First-principles data

crystal, space group, case, theory, result
hafnium orthosilicate, "I41/amd, #141", "substitutional P impurity at the Si site (PSi), charge +1, D2d symmetry", PBEsol at r2SCAN's lattice, average distance between the defect P atom and 4 neighboring O atoms 1.550 Å
α-quartz SiO2, P3221, "P on Si's site, charge +1, C2 symmetry", DFT (r2SCAN), average distance between the defect P atom and 4 neighboring O atoms 1.531 Å; net integrated spin magnetization 0 μ_B